Computed values

compound	space group	functional	result
HfSe	I41md	r2SCAN	average Bader charge of Hf 1.37 e; average Bader charge of Se -1.37 e
Al5Ti2Hf	I4/mmm	r2SCAN	number of 5d electrons per hafnium atom in filled states 3.5; occupied Hf 5d band centre relative to E_F -2.57 eV; number of 3d electrons per titanium atom in filled states 3.0; occupied Ti 3d band centre relative to E_F -1.45 eV; number of 3p electrons per aluminum atom in filled states 2.2; occupied Al 3p band centre relative to E_F -3.51 eV
Cu2P3O10	P21/m	r2SCAN	spontaneous magnetization 0.21 T; spin polarization of the density of states at the Fermi level -100 %
Ca2CoSbO6	P21/m	r2SCAN+U	electric field gradient V_zz at Co 13.4 ×10²¹ V/m²; η of the EFG at Co 0.02; magnitude of e²qQ/h at the Co site 136 MHz; Co NQR frequency ν_NQR (highest line) 29.1 MHz; electric field gradient V_zz at Sb 10.9 ×10²¹ V/m²; η of the EFG at Sb 0.22
In5Sb	Cmmm	r2SCAN	real part of the dielectric function at 633 nm -37; imaginary part of the relative permittivity at 633 nm 24
C22H28Cd3N2O14P2	P-1	r2SCAN+rVV10	electric field gradient V_zz at N -3.47 ×10²¹ V/m²; η of the EFG at N 0.34; magnitude of e²qQ/h at the N site 1.71 MHz; N NQR frequency ν_NQR (highest line) 1.43 MHz; electric field gradient V_zz at P -1.41 ×10²¹ V/m²; η of the EFG at P 0.13
C10H12Cl2N2Si	C2/c	r2SCAN+rVV10	K/G 4.60; v_l 3.39 km s⁻¹; sound velocity v_T (shear mode) 1.39 km s⁻¹; Debye velocity 1.57 km s⁻¹; Debye temperature 213 K; minimum lattice thermal conductivity κ_min 0.71 W/m-K
CdUO2(TeO3)2	C2/m	r2SCAN+rVV10	shortest U–O bond length 1.80 Å; shortest Te–O bond length 1.84 Å; shortest Cd–O bond length 2.22 Å
Tc3GaO12	R3c	HSE06	computed bandgap 4.78 eV
Zn3PtLa3	Imm2	r2SCAN	interband contribution to ε_2 at 3 eV 8.5; interband contribution to ε_2 at 5 eV 5.8
Ba3CuPtO6	C2/c	r2SCAN	K/G 2.26; v_l 4.62 km s⁻¹; sound velocity v_T (shear mode) 2.44 km s⁻¹; Debye velocity 2.73 km s⁻¹; Debye temperature 324 K; minimum lattice thermal conductivity κ_min 0.84 W/m-K
NbNiRuZn	F-43m	r2SCAN	local magnetic moment on Nb 0.10 Bohr magnetons; local magnetic moment on Ni 0.45 Bohr magnetons; local magnetic moment on Ru 0.15 Bohr magnetons